DFT results

PET-OMAD-S (machine-learned potential) gives Ca2Ge2Se3Te3 (Cm) a lowest zone-centre optic mode frequency (negative when imaginary) of -44.80 cm-1.